Calculated properties

alpha-Al2O3 (R-3c), C on O's site next to C on O's site, charge 0, spin 1, about C1 symmetry, nucleus: Al with 3 O at 1.77 to 1.83 Å and 2 C at 1.94 to 1.98 Å, 1.94 Å from the atom with the most spin | DD-PBE0 on HSE06 geometries (remark: the isotropic part lacks core polarization) | ²⁷Al isotropic hyperfine coupling constant: -2.16 MHz | ²⁷Al anisotropic hyperfine constant b (A∥ = a + 2b): 7.04 MHz
aluminium nitride, O_N-Si_Al complex, charge +1, spin 1/2, about Cs symmetry, nucleus: Al with 4 N at 1.87 to 1.92 Å, 3.02 Å from the atom with the most spin, mean of 2 alike | PBEsol on HSE06 geometries (remark: this charge is never the stable one; the isotropic part lacks core polarization) | ²⁷Al isotropic hyperfine coupling constant: 35.0 MHz | ²⁷Al anisotropic hyperfine constant b (A∥ = a + 2b): 1.70 MHz